Simulation summary

C6H16Cl2CuN8O2S2 (P2_1/c, monoclinic) / r²SCAN+rVV10 / main component V_zz of the EFG tensor at Cl 1.42 ×10²¹ V/m² / electric field gradient asymmetry η at the chlorine nucleus 0.80 / Cl NQCC (absolute value) 2.81 MHz / highest-frequency Cl NQR line 1.55 MHz
Nb2GdK2RbO8 (P-3m1, trigonal) / DFT-r2SCAN / main component V_zz of the EFG tensor at Nb -5.96 ×10²¹ V/m² / electric field gradient asymmetry η at the niobium nucleus 0.00 / Nb NQCC (absolute value) 46.1 MHz / highest-frequency Nb NQR line 7.68 MHz
C15H18N2O2S (P-1) / r²SCAN+rVV10 / main component V_zz of the EFG tensor at S 1.61 ×10²¹ V/m² / electric field gradient asymmetry η at the sulfur nucleus 0.03 / S NQCC (absolute value) 2.70 MHz / highest-frequency S NQR line 1.35 MHz
GaIn (Pmmm, orthorhombic) / DFT-r2SCAN / main component V_zz of the EFG tensor at In 1.12 ×10²¹ V/m² / electric field gradient asymmetry η at the indium nucleus 0.22 / In NQCC (absolute value) 21.0 MHz / highest-frequency In NQR line 3.48 MHz / main component V_zz of the EFG tensor at Ga -1.30 ×10²¹ V/m² / electric field gradient asymmetry η at the gallium nucleus 0.46
Sr4YS5 (I4/m) / r²SCAN+rVV10 / main component V_zz of the EFG tensor at Sr 2.28 ×10²¹ V/m² / electric field gradient asymmetry η at the strontium nucleus 0.01 / Sr NQCC (absolute value) 16.8 MHz / highest-frequency Sr NQR line 2.80 MHz / main component V_zz of the EFG tensor at Y 5.50 ×10²¹ V/m² / electric field gradient asymmetry η at the yttrium nucleus 0.00
CrTaP (P-62m, hexagonal) / DFT-r2SCAN / main component V_zz of the EFG tensor at Ta -13.1 ×10²¹ V/m² / electric field gradient asymmetry η at the tantalum nucleus 0.58 / Ta NQCC (absolute value) 1002 MHz / highest-frequency Ta NQR line 207 MHz / main component V_zz of the EFG tensor at Cr -1.01 ×10²¹ V/m² / electric field gradient asymmetry η at the chromium nucleus 0.29
SnZn3Cs2As4 (C222, orthorhombic) / r²SCAN+rVV10 / main component V_zz of the EFG tensor at Cs -3.67 ×10²¹ V/m² / electric field gradient asymmetry η at the cesium nucleus 0.03 / Cs NQCC (absolute value) 0.305 MHz / highest-frequency Cs NQR line 0.065 MHz / main component V_zz of the EFG tensor at Sn -2.30 ×10²¹ V/m² / electric field gradient asymmetry η at the tin nucleus 0.00
Cs3NaSb2 (C2/c) / r²SCAN+rVV10 / main component V_zz of the EFG tensor at Na 1.28 ×10²¹ V/m² / electric field gradient asymmetry η at the sodium nucleus 0.21 / Na NQCC (absolute value) 3.21 MHz / highest-frequency Na NQR line 1.62 MHz / main component V_zz of the EFG tensor at Sb 43.8 ×10²¹ V/m² / electric field gradient asymmetry η at the antimony nucleus 0.18